DFT results

Task: estimate the PBEsol on HSE06 geometries result for the (C_{N} + C_{N}) complex in cubic BN (F-43m) (defect charge -1, electron spin 1/2, point symmetry close to C_2v).
Answer: net unpaired spin on all boron atoms combined 0.28 electrons, net unpaired spin on all carbon atoms combined 0.44 electrons and net unpaired spin on all nitrogen atoms combined 0.28 electrons